DFT results

A (11-20)-oriented film of YHf2N3 (film thickness ~10 Å, plane indexed on the ordered lattice, Er replacing the outermost Y atoms) was studied in DFT-PBEsol, where its mean nearest-neighbour distance equals 2.191 Å, its thickness excluding van der Waals radii equals 8.577 Å and its dNN between a substituted site and the rest of the film equals 2.486 Å.